TiSi(210) surface reaction SiBr3CH3* → SiBr2CH3* + Br* (Si-terminated slab, cell edges b < c < a); harmonic transition-state theory on RPBE//rev-vdW-DF2; 300 °C reverse rate constant per site at unit coverages, log10(k/s⁻¹): -1.0; log10 of the reactive sticking coefficient at 300 °C: -9.1
SiClI2* -> SiClI* + I* on RhSi(011) with the MnP structure, Si-terminated, in the b < a < c setting; harmonic transition-state theory on RPBE//rev-vdW-DF2 (remark: no saddle, as the path falls straight to the products; a reactant or product has no intact minimum); 300 °C reverse rate constant per site at unit coverages, log10(k/s⁻¹): 9.1
COH* dissociation into OH* and C* on the Al/Sc-terminated Al3Sc(111) surface; harmonic transition-state theory on RPBE//rev-vdW-DF2 (remark: an adsorbed atom has sunk below the surface; no saddle, as the path falls straight to the products); 300 °C reverse rate constant per site at unit coverages, log10(k/s⁻¹): -10.0
HCN(ads) → CN(ads) + H(ads) on C54-TiSi2(131) (Si/Ti termination, a < b < c); harmonic transition-state theory on optB88-vdW//rev-vdW-DF2 (remark: the same calculation in rev-vdW-DF2 missed its lab check on barriers); 300 °C reverse rate constant per site at unit coverages, log10(k/s⁻¹): 8.4; log10 of the reactive sticking coefficient at 300 °C: 0.0
reaction NH3* + O* → NH2* + OH* on the Ni(111) surface; harmonic transition-state theory on RPBE//rev-vdW-DF2; 300 °C reverse rate constant per site at unit coverages, log10(k/s⁻¹): 8.2
SiH2I2* -> SiH2I* + I* on δ-Ni2Si(100) with Ni termination, in the b < a < c setting; harmonic transition-state theory on rev-vdW-DF2 (remark: this method missed its lab check on barriers; a pose with a barely broken bond is lower; it probably has a faster way to split); 300 °C reverse rate constant per site at unit coverages, log10(k/s⁻¹): 1.1
reaction Co(CO)* → Co* + CO* on Co/Si-terminated CoSi(100) precovered with 13.7 Si per nm², slab area 1.17 × 10⁻¹⁴ cm² per cell; harmonic transition-state theory on rev-vdW-DF2 (remark: this method missed its lab check on clean surfaces' barriers; an adsorbed state may be short-lived; the barrier may be too high, as the path starts above the reactants' lowest state; the saddle has no imaginary mode on a rigid slab); 300 °C reverse rate constant per site at unit coverages, log10(k/s⁻¹): 10.0
reaction Al(CH3)2I(a) → Al(CH3)2(a) + I(a) on Al-terminated γ-TiAl(110); harmonic transition-state theory on r2SCAN+rVV10//rev-vdW-DF2 (remark: the same calculation in rev-vdW-DF2 missed its lab check on barriers; no saddle, as the path falls straight to the products; the slab's lower magnetic state isn't used; a reactant or product has no intact minimum; further bonds break past the saddle); 300 °C reverse rate constant per site at unit coverages, log10(k/s⁻¹): 13.1